DFT results

[PET-MAD corrected by r2SCAN+U, by classical dynamics] BaZnO2 [P3121], element: O, temperature: 1200, vacancies: 2: log₁₀ D*(O) (value or upper bound, 1200 K, 2% O vacancies, MD with a DFT-corrected MLIP) = -7.12 cm²/s, log O-ion conductivity (or upper bound) at 1200 K with 2% O vacancies = -1.79 log₁₀ of S/cm, Arrhenius activation energy of oxygen diffusivity with 2% of oxygen sites unoccupied from MD simulations using a DFT-corrected machine-learning potential = 0.75 eV
[PET-MAD corrected by r2SCAN, by classical dynamics] CaGeO3 [R-3c], element: O, temperature: 1200, vacancies: 2: log₁₀ D*(O) (value or upper bound, 1200 K, 2% O vacancies, MD with a DFT-corrected MLIP) = -6.23 cm²/s, log10 partial ionic conductivity of oxygen at 1200 K with 2% of O sites unoccupied (DFT-corrected force-field MD, value or upper bound) = -0.47 S/cm, Arrhenius activation energy of oxygen diffusivity with 2% of oxygen sites unoccupied from MD simulations using a DFT-corrected machine-learning potential = 0.53 eV
[PET-MAD corrected by r2SCAN+U, by classical dynamics] YBi2O4Cl [P4/mmm], element: O, temperature: 1200, vacancies: 2: log₁₀ D*(O) (value or upper bound, 1200 K, 2% O vacancies, MD with a DFT-corrected MLIP) = -6.32 cm²/s, log O-ion conductivity (or upper bound) at 1200 K with 2% O vacancies = -0.82 log₁₀ of S/cm, Arrhenius activation energy of oxygen diffusivity with 2% of oxygen sites unoccupied from MD simulations using a DFT-corrected machine-learning potential = 0.50 eV
[PET-MAD corrected by r2SCAN+U, by classical dynamics] LuBi2O4Cl [P4/mmm], element: O, temperature: 1200, vacancies: 2: log₁₀ D*(O) (value or upper bound, 1200 K, 2% O vacancies, MD with a DFT-corrected MLIP) = -6.38 cm²/s, log O-ion conductivity (or upper bound) at 1200 K with 2% O vacancies = -0.82 log₁₀ of S/cm, Arrhenius activation energy of oxygen diffusivity with 2% of oxygen sites unoccupied from MD simulations using a DFT-corrected machine-learning potential = 0.42 eV